Formula, Symmetry, Case, Method, Result
ordered Mg0.5Zn0.5O, #166, "Mg_{Zn}⁰ center, -1.5% equibiaxial strain in (0001) ∥ cubic {111}, supercell size: 28 atoms, pure elemental reservoirs", DFT (PBEsol), formation energy -2.87 eV
ordered W0.5Mo0.5O3, #31, "2D sheet, 1 ML", r²SCAN+rVV10, cleavage energy 0.42 J/m2